{"formula": "ordered Hf0.5Ti0.5N", "sg": "Pmmn", "xc": "DFT (PBE)", "remark": "without LO-TO splitting", "top zone-centre optical mode [1/cm]": 658}
{"formula": "ordered NaAgSe0.25S0.25Te0.5", "sg": "I4mm", "case": "neutral missing Na atom (next to 4 Ag, 1 Se and 4 Te), 24-atom cell", "xc": "r2SCAN meta-GGA", "average outward relaxation of the first-neighbor shell around the defect [angstrom]": -0.006, "maximum displacement of a host atom from its unrelaxed position [angstrom]": 0.100}
{"formula": "rock-salt ScN(001)", "case": "13.4 Å film", "xc": "r2SCAN meta-GGA", "CBM depth below vacuum [eV]": 3.3}
{"formula": "FePtNi2", "sg": "Imma", "xc": "BLYP", "DOS near EF (about ±0.2 eV) [states/eV per atom]": 0.813, "electron spin polarization in an energy window around EF [%]": -61.53, "maximum site-projected spin moment [μ_B]": 2.982}
{"formula": "In3Al2As5", "sg": "Imm2", "xc": "DFT (PBE)", "formation energy [eV per atom]": -0.3}
{"formula": "GaAl3N3P", "sg": "P3m1", "case": "(11-20) surface, 6.6 Å film", "xc": "DFT (PBE)", "E_vac − E_VBM [eV]": 5.0}
{"formula": "ordered Si0.5Ge0.5", "sg": "P3m1", "case": "Si-site In (site 2 of 4), 1 in 16", "xc": "DFT (PBE)", "remark": "doubtful", "total magnetization of the cell [μ_B]": 0.156, "maximum site-projected spin moment [μ_B]": 0.016}
{"formula": "YScInN3", "sg": "I4mm", "case": "C substituting for N (next to 4 In, 1 Sc and 1 Y), 1 in 15", "xc": "DFT (PBEsol)", "total magnetization of the cell [μ_B]": 0.905, "maximum site-projected spin moment [μ_B]": 0.287}